Simulation summary

Compound; Theory; Remark; Thermochemical threshold energy at 0 K [eV]
dissociative electron ionisation of an isolated Sb(OH)2 molecule into Sb(OH)⁺, neutral OH and 2 outgoing electrons; CCSD(T)//ωB97X-D3(BJ); not checked against measurements; 11.37
gas-phase dissociative electron attachment e⁻ + Sn(tBu)(NMe2)2 → Sn(NMe2)2 + tBu⁻; r2SCAN-D4//ωB97X-D3(BJ); not checked against measurements; 0.70
polar dissociation of an isolated TaF5(AsH3) molecule to TaF5⁻ and AsH3⁺ by electron impact; PBE0-D3(BJ)//ωB97X-D3(BJ); not checked against measurements; 9.03
loss of Br⁻ from CH2Br on gas-phase electron attachment to leave neutral CH2; CCSD(T)//ωB97X-D3(BJ); not checked against measurements; 0.08
electron-impact ion-pair formation from gas-phase AsHBr giving AsBr⁺ and H⁻; CCSD(T)//ωB97X-D3(BJ); not checked against measurements; 10.74
the gas-phase dissociative ionization e⁻ + SbHF2 → SbF2 + H⁺ + 2 e⁻; CCSD(T)//ωB97X-D3(BJ); not checked against measurements; 16.32
gas-phase EI fragmentation LaI3 + e⁻ → [LaI2]⁺ + I + 2e⁻; B2GP-PLYP-D3(BJ)//ωB97X-D3(BJ); "not checked against measurements; includes a large, rough spin-orbit shift"; 9.74
dissociative electron attachment to gas-phase Zr(NH2) giving NH2⁻ and Zr; r2SCAN-D4//ωB97X-D3(BJ); "not checked against measurements; a ground state's spin is unsure; an atom's spin-orbit lowering may be too small"; 3.41